Simulation summary

Formula; Space group; Method; Result
ZnTe2O5; Pbcn; r²SCAN; energy spacing of the two uppermost valence bands 0.33 eV
KTlCuCl3; Cmcm, #63; r2SCAN+rVV10; "VBM-referenced center of mass of the occupied Cu 3d partial DOS -0.78 eV; 3p orbital population per Cl atom (occupied states) 5.6; VBM-referenced center of mass of the occupied Cl 3p partial DOS -3.73 eV"
RhCu5; C2/m, #12; r²SCAN; "interband imaginary permittivity ε″ at 3 eV 11; interband imaginary permittivity ε″ at 5 eV 5.7"
Y8Sn3BiTe4; R-3m, #166; r2SCAN+rVV10; "ε1 at 633 nm 6.5; dielectric loss factor ε″ at 633 nm wavelength 12"
RbSb2O4(PO4); C2/c; r2SCAN shifted to the HSE06 gap; "RI at 589 nm (vibration direction 32° from a) 1.74; n (λ = 589 nm, E at 26° to c) 1.75; refractive index for 589 nm light polarised parallel to the b-axis 1.76"
ZnAlAsSe; R3m; r²SCAN; "band gap pressure coefficient 67.1 meV/GPa; theoretical band gap volume deformation potential -4.69 eV; theoretical volume deformation potential of the minimum direct band gap -4.69 eV; modulus of hydrostatic compression 69.9 GPa"
C11H15ClN4O2; P-1, #2; r2SCAN+rVV10 shifted to the HSE06 gap; "n (λ = 589 nm, E at 50° to c) 1.57; n (λ = 589 nm, E at 42° to c) 1.86; 589 nm refractive index along an indicatrix axis inclined at 29° to b 2.28"
MnCo3; Pmmn; r²SCAN; "spectral width of the indefinite-permittivity range 0.00 eV; mean imaginary dielectric constant ε₂ due to interband transitions at wavelengths of 800 to 2500 nm 40"
RbTl(SeO4)2; R-3, #148; r²SCAN; formation energy from the elements -0.97 eV atom⁻¹
TiTa5; P21/m, #11; r²SCAN; "3d orbital population per Ti atom (occupied states) 2.8; normalized first moment of the occupied Ti 3d projected density of states about EF -1.28 eV; 5d orbital population per Ta atom (occupied states) 4.1; normalized first moment of the occupied Ta 5d projected density of states about EF -1.67 eV"
TlSbO3; P-31c, #163; r2SCAN+rVV10; "C11 154 GPa; C12 72.1 GPa; C13 17.9 GPa; C33 26.4 GPa; C44 17.9 GPa; C15 5.1 GPa"
La6Bi3SbSe2; C2/m, #12; r2SCAN+rVV10; average volume per atom 33.3 Å³/atom
Ga2AlCrS6; C2/c, #15; r²SCAN; "B/G ratio 1.80; longitudinal acoustic velocity 6.39 km/s; transverse elastic wave velocity vt 3.61 km/s; mean sound velocity vm 4.02 km/s; Debye characteristic temperature 449 K; minimum lattice thermal conductivity 1.1 W/m-K"
Ca3Mn3N5; P-1; r²SCAN; "modulus of elasticity in shear 47.9 GPa; Young's modulus 124 GPa; Poisson's ratio σ 0.30; calculated density 4.01 g cm⁻³; modulus of hydrostatic compression 102 GPa; AU 0.77"
K3MgIn3Cl8; R-3m; r2SCAN+rVV10; formation energy from the elements -1.71 eV atom⁻¹
Pt3Bi2S2; C2/m; r²SCAN; "free-carrier plasma energy without interband screening 3.23 eV; minimum principal-axis bare plasma energy ħω_p,min 2.47 eV; energy of the lowest plasmon mode 13.82 eV; αs (opaque sample) 49 %; visible light transmission (VLT) through a 10 nm film 28 %; spectral width of the indefinite-permittivity range 0.00 eV"
PtSe2Cl2; C2/m; r2SCAN+rVV10 shifted to the HSE06 gap; "RI at 589 nm (vibration direction 22° from a) 2.96; refractive index for 589 nm light polarised parallel to the b-axis 5.28; n (λ = 589 nm, E at 13° to c) 5.22"
KAgPuBr5; C2/c; r2SCAN+U; "mean Bader charge on potassium atoms 0.88 e; mean Bader charge on silver atoms 0.51 e; mean Bader charge on plutonium atoms 1.95 e; mean Bader charge on bromine atoms -0.67 e"
C12H9ClN4OS; P-1, #2; r²SCAN; r2SCAN gap without SOC 2.21 eV
SrAu2BiSb; P21/m, #11; r2SCAN+rVV10; "Fermi-level DOS projected onto Sr 4d orbitals (per eV per Sr atom) 0.16; Fermi-level DOS projected onto Au 5d orbitals (per eV per Au atom) 0.067; Fermi-level DOS projected onto Bi 6s orbitals (per eV per Bi atom) 0.036; Fermi-level DOS projected onto Bi 6p orbitals (per eV per Bi atom) 0.42; Fermi-level DOS projected onto Sb 5s orbitals (per eV per Sb atom) 0.014; Fermi-level DOS projected onto Sb 5p orbitals (per eV per Sb atom) 0.24"
Sc6CO3N2; C2/m, #12; r²SCAN; "visible light transmission (VLT) through a 10 nm film 91 %; spectral width of the indefinite-permittivity range 0.00 eV; mean imaginary dielectric constant ε₂ due to interband transitions at wavelengths of 800 to 2500 nm 0.39"
Ca2MnSb2; Cmc21, #36; r2SCAN+rVV10; "electron DOS effective mass 0.53 m₀; NC (300 K) 9.7e+18 per cm³; CB1–CB2 separation within the CBM spin channel 0.41 eV; mh 0.87 m₀; mh* (DOS) 1.4 m₀; 300 K effective density of valence-band states NV 4.1e+19 per cm³"
Zr4FeCo3; I4/mmm, #139; r²SCAN; "μ_Zr -0.31 μB; μ_Fe 1.55 μB"
CsScUSe5; Cmcm, #63; r2SCAN+rVV10; "B/G ratio 2.05; longitudinal acoustic velocity 3.11 km/s; transverse elastic wave velocity vt 1.69 km/s; mean sound velocity vm 1.89 km/s; Debye characteristic temperature 184 K; minimum lattice thermal conductivity 0.39 W/m-K"
Sc6MgSn; P4/mmm; r²SCAN; "ε1 at 633 nm -3.4; dielectric loss factor ε″ at 633 nm wavelength 13"
BaYMn2O5; P4/mmm, #123; r2SCAN+U; "Bader volume averaged over Ba sites 22.2 Å3; Bader volume averaged over Y sites 12.1 Å3; Bader volume averaged over Mn sites 9.4 Å3; Bader volume averaged over O sites 12.9 Å3"
W2MnRh9; P4/mmm, #123; r²SCAN; "Bader volume averaged over W sites 12.9 Å3; Bader volume averaged over Mn sites 10.4 Å3; Bader volume averaged over Rh sites 14.7 Å3"
Na2LuWO4(PO4); Ibca, #73; r²SCAN; "mean Bader charge on sodium atoms 0.91 e; mean Bader charge on lutetium atoms 2.29 e; mean Bader charge on tungsten atoms 2.94 e; mean Bader charge on phosphorus atoms 3.88 e; mean Bader charge on oxygen atoms -1.37 e"
YPt2Sn; Cmcm, #63; r²SCAN; "interband imaginary permittivity ε″ at 3 eV 11; interband imaginary permittivity ε″ at 5 eV 9.1"
Au5Bi2; C2/m, #12; r²SCAN; formation energy from the elements 0.05 eV atom⁻¹
C12H17ClFNO; P21, #4; r2SCAN+rVV10 shifted to the HSE06 gap; "n (λ = 589 nm, E at 46° to c) 1.61; refractive index for 589 nm light polarised parallel to the b-axis 1.73; RI at 589 nm (vibration direction 40° from a) 1.77"
Pd3Ag2Ga; Cmmm, #65; r²SCAN; "interband imaginary permittivity ε″ at 0.5 eV 53; interband imaginary permittivity ε″ at 0.75 eV 34; interband imaginary permittivity ε″ at 1 eV 24; interband imaginary permittivity ε″ at 1.25 eV 23; interband imaginary permittivity ε″ at 1.5 eV 19; interband imaginary permittivity ε″ at 2 eV 13"